{"formula": "N in-diffusion at Si-terminated tetragonal MoSi2(112)", "case": "the most weakly bound atom of an adsorbed layer of 4.8 N atoms/nm² (4 per cell), with the others left on the surface, from its most stable site on the surface to that up to 2.15 Å deep", "xc": "RPBE + harmonic transition-state theory on rescaled rev-vdW-DF2 geometries and vibrations", "remark": "not checked against measurements", "log₁₀(k/s⁻¹) at 200 °C": -9.0, "log₁₀(k/s⁻¹) at 300 °C": -5.2, "log₁₀(k/s⁻¹) at 400 °C": -2.4}
{"formula": "InP(110) surface without adsorbates", "case": "reaction CBr4(g) → CBr3* + Br* (dissociative adsorption; CBr3 goes to the P atom and Br to the In atom) at two top atoms that surface each other across a trough (bare In and bare P), 1.47 nm² cell", "xc": "RPBE//r2SCAN+rVV10", "remark": "r2SCAN+rVV10 missed its lab check on barriers; its electronic state is in doubt; other bonds change too", "activation energy for the back reaction [eV]": 1.54}
{"formula": "zinc-blende SiC", "case": "Mn on C's site", "xc": "r2SCAN with HSE06 band edges", "remark": "such peaks were too low in GaN; this method missed its lab check on levels", "luminescence peak if a centre of charge +1 captures a hole radiatively [eV]": 0.76}
{"formula": "gaseous AlH2(MeCp)", "xc": "PBE0-D3(BJ)", "permanent electric dipole moment [D]": 1.87, "E_HOMO [eV]": -6.37, "theoretical HOMO-LUMO gap (E_LUMO − E_HOMO) [eV]": 6.16, "zero-point vibration energy [kJ/mol]": 328.1, "standard entropy S° at 298 K [J/(mol K)]": 357}
{"formula": "initially bare Cu(110), after adsorbing 8.4 H per nm²", "case": "removal of one surface atom as CuH(g), 0.72 nm² cell", "xc": "r2SCAN+rVV10", "remark": "not checked against measurements; an upper bound", "energy of removal at the most favourable site found, using surface ligands where any are needed [eV]": 3.99}
{"formula": "RuAl", "sg": "Pm-3m", "case": "B on Al's site", "xc": "r2SCAN meta-GGA", "remark": "not checked against measurements", "formation energy relative to the most stable B site in the extreme Ru-rich limit, where a native defect has zero formation energy [eV]": 0.00, "formation energy relative to the most stable B site in the extreme Al-rich limit, where a native defect has zero formation energy [eV]": 0.71, "relative formation energy of B (most stable site = 0) at chemical potentials midway between the two limits [eV]": 0.24}
{"formula": "gas-phase reaction CH3C(O)CHO → CH3CO + HCO", "xc": "RPBE//PBE0-D3(BJ)", "remark": "not checked against measurements", "ΔH_rxn at 298 K [kJ/mol]": 257.2}
{"formula": "InGaZnO4 in the amorphous state", "case": "O atom (bonded to 2 In and 1 Zn; 3.52 Å from the defect) at an O vacancy (charge +2; the missing O was bonded to 2 In, 1 Ga and 1 Zn; nearest metals Ga at 2.2 Å, Zn at 2.4 Å, In at 2.4 Å, In at 3.0 Å and Zn at 3.4 Å)", "xc": "HSE06 on r2SCAN geometries", "remark": "such values missed their lab check; a learned potential made the glass", "¹⁷O quadrupolar coupling constant C_Q [MHz]": 4.17}
{"formula": "LaHg3", "sg": "P63/mmc", "case": "r2SCAN structure", "xc": "PBEsol + Boltzmann transport with a constant mean free path", "remark": "not checked against measurements", "orbital MR (B ⊥ I, Bλ = 100 T nm, three-axis average) [%]": 3.5, "orbital MR (B ⊥ I, Bλ = 1000 T nm, three-axis average) [%]": 79, "longitudinal orbital MR ratio [ρ(B) − ρ(0)]/ρ(0) at Bℓ = 100 T nm, three-axis mean [%]": 1.9, "longitudinal orbital MR ratio [ρ(B) − ρ(0)]/ρ(0) at Bℓ = 1000 T nm, three-axis mean [%]": 28}
{"formula": "the reaction SiHN(C(CH3)(NCH3))(CH3)* → SiN(C(CH3)(NCH3))(CH3)* + H* on Si-terminated IrSi(011) (axes b < a < c)", "xc": "harmonic transition-state theory on r2SCAN+rVV10//rev-vdW-DF2", "remark": "the same calculation in rev-vdW-DF2 missed its lab check on barriers", "log10 k_fwd (s⁻¹) at 200 °C": 6.5, "log10 k_fwd (s⁻¹) at 300 °C": 7.6, "log10 k_fwd (s⁻¹) at 400 °C": 8.4, "log10(k_rev/s⁻¹) at 300 °C, per site at unit coverages": 6.5}
{"formula": "reaction Ni(Me-amd)* → Ni(CH3NC(CH3)NCH2)* + H* on Al/Ni-terminated NiAl(110)", "case": "Me-amd: N,N'-dimethylacetamidinate", "xc": "harmonic transition-state theory on r2SCAN+rVV10//rev-vdW-DF2", "remark": "the same calculation in rev-vdW-DF2 missed its lab check on barriers", "log10 k_fwd (s⁻¹) at 200 °C": 3.2, "log10 k_fwd (s⁻¹) at 300 °C": 4.9, "log10 k_fwd (s⁻¹) at 400 °C": 6.1, "log10(k_rev/s⁻¹) at 300 °C, per site at unit coverages": 6.0}
{"formula": "TaNF3 adsorbed on N-terminated ε-TaN(10-11)", "xc": "RPBE//rev-vdW-DF2", "remark": "the same calculation in rev-vdW-DF2 missed its lab check", "formation energy w.r.t. Ta(s) + HF(g) + NH3(g) + H2(g) [eV]": -5.84}
{"formula": "Si-terminated NbSi2(10-12) slab with Cu substituted at one Si site 4.1 Å below the surface", "xc": "r2SCAN+rVV10 on rescaled rev-vdW-DF2 geometries", "remark": "the same calculation in rev-vdW-DF2 missed its lab check on pure metals", "E_f(Cu_Si) with respect to solid Cu and Si [eV]": 1.60}
{"formula": "TiN(111) bearing a full monolayer of O on the next N sites, one third of them capped with H, vs. amorphous SiO2 at 4.1 OH/nm²", "case": "initial uptake of MoCl5 after the inhibitor (dimethylamino)trimethylsilane (100 Pa; a full layer wherever it stays), precursor at 10 Pa", "xc": "transition-state theory on rev-vdW-DF2//r2SCAN+rVV10 (no better than guessing on published processes)", "remark": "this method missed its lab check on sticking probabilities; first steps on ideal surfaces, not a film's selectivity; one patch of a glass that a learned potential made; the slab has a lower form; this approach missed its lab check on selectivity; uptake on oxidised TiN is rough", "log10 of the uptake rate on oxidised TiN over that on SiO2 at 250 °C": 17.3}
{"formula": "B2 CaCd", "sg": "Pm-3m", "xc": "PBEsol + Boltzmann transport with electron-phonon scattering", "remark": "the same calculation in r2SCAN missed its lab check", "ρ_ph(295 K) [μΩ-cm]": 10.8, "electron mean free path λ at 295 K, from the ρλ product and the phonon-limited resistivity [nm]": 9.84}
{"formula": "LiYCu2P2", "sg": "P-3m1", "case": "r2SCAN structure", "xc": "HSE06 hybrid DFT", "remark": "its Fermi surface is small, so slight doping could change this greatly", "a-axis ρ₀λ figure of merit in the constant-mean-free-path approximation [×10⁻¹⁶ Ω m²]": 157, "ρ₀λ product along c (constant mean free path approximation) [×10⁻¹⁶ Ω m²]": 148, "product of bulk resistivity and electron mean free path ρ_0λ (constant λ, conductivity averaged over directions) [×10⁻¹⁶ Ω m²]": 154}
{"formula": "periodic (001) heterostructure of alternating B1-phase MgO and BeO layers", "case": "5 and 1 cation planes in turn, stress-free, space group Pmc21, pseudocubic axes a ≤ b", "xc": "DFT-LDA", "remark": "not checked against measurements; functionals give different space groups", "lattice parameter along the a axis [angstrom]": 4.182, "length of lattice vector b [angstrom]": 4.188, "c-axis length [angstrom]": 4.002, "formula-unit volume [Å³]": 17.52}
{"formula": "wurtzite ZnO", "sg": "P63mc", "case": "interstitial Li", "xc": "r2SCAN with HSE06 band edges + a hydrogenic model with r2SCAN's band mass", "remark": "a lower state may be missing; the host's gap may be too narrow", "(+1/0) CTL above the VBM [eV]": 2.51, "(+1/0) CTL below the CBM [eV]": 0.03, "lab value": "ZnO (P63mc): defect level below the conduction band 0.05 eV (for Li, donor, interstitial)"}
{"formula": "reaction Ir(MeCp)(chd)* + O* → Ir(cyclo[CH2CHCHCHCHCH])(MeCp)* + OH* on Ir(111) precovered with 5.0 O per nm²", "case": "1.61 nm² cell, chd: 1,3-cyclohexadiene", "xc": "RPBE//rev-vdW-DF2", "E_TS − E_IS, with the reactants adsorbed separately as the initial state [eV]": 0.80}
{"formula": "a-InGaZnO (In:Ga:Zn = 1:1:2)", "case": "O atom (neighbours Zn at 1.99 Å (which has 5 O), In at 2.15 Å (6 O), In at 2.16 Å (5 O); 3.19 Å from the defect) at an O vacancy holding one H (charge 0; as H on metal; the missing O was bonded to 1 In, 1 Ga and 2 Zn; nearest metals In at 2.0 Å, In at 2.0 Å, Zn at 2.1 Å, Ga at 2.6 Å and Zn at 3.3 Å)", "xc": "r2SCAN meta-GGA", "remark": "not checked against measurements; a learned potential made the glass; it may ionize in a larger cell; this form is never the stable one in HSE06", "¹⁷O a_iso [MHz]": -44.2, "¹⁷O hyperfine coupling A_xx (smallest-magnitude principal value) [MHz]": -37.3, "¹⁷O hyperfine principal value (intermediate in magnitude) [MHz]": -37.4, "¹⁷O hyperfine principal value (largest in magnitude) [MHz]": -57.9}
{"formula": "2H-MoSe2 (space group P63/mmc) with As replacing 1% of the Se atoms (3.2×10²⁰ cm⁻³)", "case": "bulk layered crystal, periodic array of neutral dopants, at the undoped r2SCAN+rVV10 lattice, no spin-orbit coupling", "xc": "TASK on r2SCAN+rVV10 geometries", "remark": "the same calculation in HSE06 missed its lab check", "theoretical carrier-induced bandgap shift at matched hole density (undoped host, uniform neutralising background) [eV]": 0.003, "Drude effective mass of the pure host with as many valence-band holes on a homogeneous negative background [m₀]": 0.911, "bare plasma energy of the undoped host with the same number of holes in jellium [eV]": 0.699}
{"formula": "bare W(110)", "case": "reaction MoF6 → MoF5* + F* at a full inhibitor layer of acetic acid (bound by AcOH → C2H3O2* + ½ H2; 7.4 per nm²), less one molecule per cell,, 1.48 nm² cell", "xc": "rev-vdW-DF2//r2SCAN+rVV10", "remark": "not checked against measurements", "saddle-point energy relative to the isolated reactants [eV]": -0.20, "change in transition-state energy due to the inhibitor (inhibited − uninhibited, most favorable site on each) [eV]": 2.41}
{"formula": "added oxygen atom in amorphous WSi2", "case": "in one cell, at the most stable site, with nearby atoms Si 1.76, Si 1.77, Si 1.77 Å away", "xc": "r2SCAN meta-GGA", "remark": "a learned potential made the glass", "lowest of the three O vibrational frequencies with host atoms fixed [cm⁻¹]": 295, "ν_2 of O (fixed host, ν_1 ≤ ν_2 ≤ ν_3) [cm⁻¹]": 562, "vibrational frequency ν_max of O (highest of 3 modes, fixed host) [cm⁻¹]": 617}
{"formula": "an As vacancy near the interface of Al2O3 on cation-terminated In0.5Ga0.5As(001)", "case": "1.9 Å into the In0.5Ga0.5As from interface 2, the lower cation-terminated (001) face of In0.5Ga0.5As against Al2O3, at a site bonded to 2 Ga + 2 In", "xc": "TASK", "remark": "one site in one model; a metastable level in HSE06; the defect moves or rebonds away from this site; includes a wider rearrangement of the stack; the same calculation in HSE06 missed its lab check", "(-2/-3) charge transition level above the VBM of In0.5Ga0.5As [eV]": 0.79}